First-principles data

Q: What does LDA give for Be4SeTe3 [#115] (P = 6 GPa) (remark: without LO-TO splitting)?
A: The highest optical phonon frequency at Γ is 615 1/cm.

Task: estimate the PBEsol result for LiCd2InSe2S2 [Fmm2] (remark: without LO-TO splitting).
Answer: highest optical phonon frequency at Γ 352 1/cm

Task: estimate the r2SCAN result for Cs3CuF6 (cesium copper fluoride) [#2] (P = 4 GPa) (remark: without LO-TO splitting).
Answer: highest optical phonon frequency at Γ 531 1/cm

Q: What does PET-OMat-S (machine-learned potential) give for δ-tungsten mononitride (shear strain of +5.4% between the [1-100] and [11-20] directions) (remark: without LO-TO splitting)?
A: The highest optical phonon frequency at Γ is 404 1/cm.

Task: estimate the LDA result for the Ca-Bi compound CaBi2 [#11] (in the unit cell of CaSb2) (remark: without LO-TO splitting).
Answer: highest optical phonon frequency at Γ 210 1/cm

Task: estimate the r2SCAN result for Hg6S3Se2Te [P3m1] (remark: without LO-TO splitting).
Answer: highest optical phonon frequency at Γ 265 1/cm

Q: What does PBEsol give for copper germanium selenide [#36] (remark: without LO-TO splitting)?
A: The highest optical phonon frequency at Γ is 271 1/cm.

Q: What does PET-OMat-S (machine-learned potential) give for WTiC2 [P-6] (remark: without LO-TO splitting)?
A: The highest optical phonon frequency at Γ is 812 1/cm.